First-principles data

rhombohedral Rh-In compound Rh$_{3}$In$_{4}$ (10$\bar{1}$1) (space group No. 166), t$_{film}$ = 11.5 Å / HSE12s / theoretical bandgap 0.00 eV
monoclinic SnGe$_{3}$Se$_{3}$Te (space group No. 8) / B1WC (remark: doubtful: the cells may differ in a second way, such as a distortion that only some of them made, so their differences needn't come from the stated change) / theoretical bandgap 0.71 eV